DFT results

compound  symmetry  system  theory  remark  work function Φ [eV]
Zr<sub>3</sub>Au<sub>3</sub>Cu<sub>2</sub> (10-10) surface  P-62m  5.9 Å thick film  HSE06  -  3.82
CrRh<sub>2</sub>Te<sub>4</sub> (0 0 1) surface  C2/m  17.8 Å thick film  HISS  -  5.09
Ti<sub>2</sub>TaW<sub>2</sub>Mo<sub>4</sub> (1 0 0) surface  C2/m  12.7 Å thick film  rVV10  -  4.46
SrAu<sub>2</sub>AgGe (1 0 0) surface  Imm2  8.8 Å thick film  v2-sregTM  -  3.77
YCu<sub>2</sub>Ga<sub>2</sub> (1 0 0) surface  P4/nmm  6.1 Å thick film  mBEEF  -  4.03
V<sub>4</sub>WRu (1 0 0) surface  Cmmm  10.5 Å thick film  HSE06  -  4.73
ScIrAl<sub>2</sub>  -  (001) slab, thickness: approx. 14 Å, indexing: ordered cell, substitution: Tl for outermost Al  HLE17  -  4.43
Sr<sub>2</sub>AlO<sub>4</sub> (0 0 1) surface  I4/mmm  18.7 Å thick film  r2SCAN  -  4.23
CaSn<sub>2</sub>  -  (10-10) slab, approx. thickness 12 Å, Pb instead of the outermost Sn  TASK  doubtful  3.90
WTiO<sub>4</sub> (1 1 0) surface  I4<sub>1</sub>md  9.5 Å thick film  r2SCAN  -  4.71
SnSi3C  R3m  (11-20) surface, 5.5 Å film  optPBE-vdW  -  4.66
Zr<sub>4</sub>RuRh (1 0 1) surface  P4/mmm  9.4 Å thick film  PBEsol  -  3.09
PtB  -  (100) slab, approx. thickness 8 Å, Ni instead of the outermost Pt  r2SCAN  -  5.01
PdNi  C2/m  (001) surface, 13.0 Å film  WC  -  4.95
HfZr2MoC4  R3m  (11-20) surface, 6.5 Å film  r2SCAN  -  3.23
Pd<sub>2</sub>ZnIn<sub>2</sub>  -  (100) slab, thickness: approx. 10 Å, indexing: ordered cell, substitution: Tl for outermost In  PBEsol  -  4.39